Crystal; Space group; System; Method; Remark; Result; experimental value
Au2S3; Fdd2; (010) surface, 10.6 Å film; HSE; doubtful: the step to a band edge, which was taken from another method's bands, may not hold here; CBM depth below vacuum 4.76 eV; -
orthorhombic TiTaAl6; Cmmm; neutral Ti on the Ta site, 32-atom cell, from the pure elements; LDA; doubtful: it includes the strain energy of another functional's geometry; E_f -0.33 eV; -
cubic diamond (C); -; (111) face, 12.3 Å film, hydrogen-capped; GGA-PBEsol; -; γ (relative to bulk and molecular H2) -0.945 J/m²; -
tetragonal SnS2; I4_1/amd; substitutional Cl impurity at the S site, 1 in 16; GGA-PBE; -; substitutional energy -0.50 eV; -
HfTiMo2Si4; C2/m; -; PET-OMat-S (machine-learned potential); -; mean atomic volume 15.5 Å³/atom; -
BiSb3Se4Te2; -; sheet; HSEsol; -; ionization potential (IP) 6.04 eV; -
Si4Ge3C; P-43m; -; GFN1-xTB (tight binding); -; mean density of states in a window of roughly ±0.4 eV centred on EF 0.163 states/eV per atom; -
orthorhombic La3Pb7; Cmmm; -; PBE+rVV10L; doubtful: it includes the strain energy of another functional's geometry; formation energy -0.51 eV per atom; -
trigonal Sn2GeSeTe2(11-20); P3m1; 6.4 Å film; revPBE; -; CBM depth below vacuum 4.00 eV; -
Hf5SiN8; F-43m; -; GGA-PBE; -; cell parameter a 8.908 Å; -
V3Mn; Cmmm; (010) surface, 4.2 Å film; SevenNet-0 (machine-learned potential); -; γ_surf 3.20 J/m²; -
C54 TiGe2(001); -; 10.9 Å film; optB88-vdW; -; E_vac − EF 4.12 eV; -
K4ZnP2; R-3m; neutral K vacancy (10-fold site), under +1% of biaxial strain in the (0001) plane, 28-atom cell; GGA-PBE; -; "net μ_spin per cell 0.992 μ_B; largest atomic spin magnetic moment 0.155 μ_B"; -
rhombohedral Al2CS; R3m; substitutional Cl impurity at the S site, 1 in 7; HSE; doubtful; "net μ_spin per cell 0.250 μ_B; largest atomic spin magnetic moment 0.006 μ_B"; -
rock-salt YS(001); -; 16.6 Å film; GGA-PBE; -; mean density of states in a window of roughly ±0.2 eV centred on EF 0.408 states/eV per atom; -
orthorhombic ordered Ta0.25Nb0.75N(100); Imm2; 7.4 Å film; BLYP; -; E_vac − EF 3.72 eV; -
rhombohedral ordered InP0.5Sb0.5; R3m; -; PET-OMat-S (machine-learned potential); without LO-TO splitting; ω_max(Γ) 277 1/cm; -
Sn2SSe; R-3m; (11-20) surface, 4.2 Å film; HSE; -; calculated min. direct gap 2.088 eV; -
tetragonal LaBC; I4mm; -; GGA-PBEsol; -; mean density of states in a window of roughly ±0.4 eV centred on EF 0.475 states/eV per atom; -
tetragonal IrCuAl2(110); P4/mmm; 6.3 Å film; GGA-PBEsol; -; mean density of states in a window of roughly ±0.2 eV centred on EF 0.418 states/eV per atom; -
MoWO6; P4/mmm; -; RPBE; doubtful: it includes the strain energy of another functional's geometry; formation energy referenced to the Pm-3m phases of WO3 and MoO3 1.394 meV/atom; -
monoclinic Ta3GeSi5; C2; -; GGA-PBE; -; calculated electronic band gap 0.00 eV; -
rutile-type ZrO2(001); P4_2/mnm; 6.5 Å film; HSE06@PBE; -; calculated electronic band gap 5.93 eV; bulk ZrO2 (monoclinic, P21/c): band gap 5.83 eV (direct)
hexagonal ordered Zr2Ga0.5Al0.5C; P-6m2; neutral vacancy on the Zr sublattice (site 2 of 2), 32-atom cell; GGA-PBE; -; "mean outward relaxation of the nearest neighbours around the defect 0.140 Å; largest atomic shift in the host crystal 0.189 Å"; -